{"formula": "CdZn4S5", "sg": "R3m, No. 160", "xc": "PW91", "enthalpy of formation [eV per atom]": -0.9}
{"formula": "HfSnO4", "sg": "Cmmm, No. 65", "xc": "r²SCAN", "enthalpy of formation [eV per atom]": -2.9}
{"formula": "AuAgTl6", "sg": "R-3m, No. 166", "xc": "GGA-PBE", "enthalpy of formation [eV per atom]": 0.1}
{"formula": "TiTaNbC3", "sg": "P-3m1, No. 164", "case": "P-3m1 order with 0% unlike pairs", "xc": "SevenNet-0 (machine-learned potential)", "enthalpy of formation [eV per atom]": -0.7}
{"formula": "ScInN2", "sg": "C2/m, No. 12", "xc": "r²SCAN", "remark": "doubtful: it includes the strain energy of another functional's geometry", "enthalpy of formation [eV per atom]": -1.0}
{"formula": "Ti2CN", "sg": "R-3m", "xc": "DFT-LDA", "remark": "doubtful: it includes the strain energy of another functional's geometry", "enthalpy of formation [eV per atom]": -1.6}
{"formula": "Hf2S3Se", "sg": "P3m1, No. 156", "xc": "r2SCAN+rVV10", "enthalpy of formation [eV per atom]": -1.8}
{"formula": "MgZrInC", "sg": "P-6m2, No. 187", "xc": "r²SCAN", "enthalpy of formation [eV per atom]": -0.4}
{"formula": "AgBiPI", "sg": "R3m, No. 160", "xc": "GGA-PBE", "remark": "doubtful: it includes the strain energy of another functional's geometry", "enthalpy of formation [eV per atom]": -0.1}
{"formula": "HfZr2MoF12", "sg": "R-3m, No. 166", "xc": "GGA-PBEsol", "enthalpy of formation [eV per atom]": -3.0}
{"formula": "AlGaNAs", "sg": "Cm, No. 8", "xc": "GGA-PBEsol", "enthalpy of formation [eV per atom]": -0.3}
{"formula": "IrNiGe2", "sg": "P21/m, No. 11", "xc": "vdW-DF-cx", "enthalpy of formation [eV per atom]": -0.3}